Simulation summary

Task: estimate the r²SCAN+rVV10 result for the reaction Ge-O-H* + Ti(OMe)4 → Ge-O-Ti(OMe)3* + MeOH (next cycle's ligand exchange; following O-H* + GeCl4 → O-GeCl3* + HCl and then O-GeCl3* + H2O → O-GeCl2(OH)* + HCl and then O-GeCl2(OH)* + H2O → O-GeCl(OH)2* + HCl and then O-GeCl(OH)2* + H2O → O-Ge(OH)3* + HCl; the grafted Ge is bonded to one O of the surface) on α-cristobalite SiO2(101) surface with 4.9 single silanol groups/nm² (1.63 nm² cell).
Answer: change in zero-point energy from the adsorbed initial state to the transition state -0.09 eV, ZPE contribution to the barrier height measured from the separated reactants -0.05 eV, change in zero-point energy upon adsorption, before any reaction 0.04 eV and ΔZPVE from isolated reactants to isolated products 0.00 eV